* ZrMo₃ (No. 123): r2SCAN interband ε2 at 0.5 eV 43, interband ε2 at 0.75 eV 38, interband ε2 at 1 eV 35, interband ε2 at 1.25 eV 34, interband ε2 at 1.5 eV 32, interband ε2 at 2 eV 24
* Ca₂NbIr₄Ge₃ (No. 115): r2SCAN interband ε2 at 3 eV 16, interband ε2 at 5 eV 8.9
* Ti3Nb3Si2 (R32): r2SCAN interband ε2 at 0.5 eV 118, interband ε2 at 0.75 eV 51, interband ε2 at 1 eV 38, interband ε2 at 1.25 eV 35, interband ε2 at 1.5 eV 29, interband ε2 at 2 eV 25
* LaZn₃Ge₂ (No. 12): r2SCAN interband ε2 at 0.5 eV 69, interband ε2 at 0.75 eV 54, interband ε2 at 1 eV 43, interband ε2 at 1.25 eV 31, interband ε2 at 1.5 eV 26, interband ε2 at 2 eV 24
* C₂₀H₂₀AsF₆O₄S₁₂ (No. 2): r2SCAN+rVV10 interband ε2 at 3 eV 1.9, interband ε2 at 5 eV 1.6
* Sr₂MgRh₄Ge₃ (No. 115): r2SCAN interband ε2 at 0.5 eV 51, interband ε2 at 0.75 eV 46, interband ε2 at 1 eV 35, interband ε2 at 1.25 eV 26, interband ε2 at 1.5 eV 20, interband ε2 at 2 eV 17
* Mg₃Ir₅Si₂ (No. 127): r2SCAN interband ε2 at 3 eV 11, interband ε2 at 5 eV 6.3
* Ir₄Zn₂InSn (No. 123): r2SCAN interband ε2 at 0.5 eV 13, interband ε2 at 0.75 eV 18, interband ε2 at 1 eV 25, interband ε2 at 1.25 eV 24, interband ε2 at 1.5 eV 21, interband ε2 at 2 eV 17
* YbMg₂Cu₉ (No. 194): r2SCAN interband ε2 at 3 eV 7.2, interband ε2 at 5 eV 4.6
* NiSe₂ (No. 164): r2SCAN+rVV10 interband ε2 at 3 eV 7.7, interband ε2 at 5 eV 4.7
* V₂W₃Cr (No. 65): r2SCAN interband ε2 at 3 eV 22, interband ε2 at 5 eV 24
* Ti₅Sb₃P (No. 193): r2SCAN interband ε2 at 0.5 eV 73, interband ε2 at 0.75 eV 56, interband ε2 at 1 eV 41, interband ε2 at 1.25 eV 30, interband ε2 at 1.5 eV 24, interband ε2 at 2 eV 17